DFT results

Compound  Symmetry  Functional  Result
ScPdPtAu  No. 119  DFT (r2SCAN)  wavelength (dip in reflectance) 460 nm; reflectance (dip in reflectance) 46 %
C<sub>14</sub>H<sub>9</sub>Cl<sub>2</sub>N<sub>3</sub>O<sub>3</sub>S  No. 2  r2SCAN+rVV10  calculated band gap 1.7 eV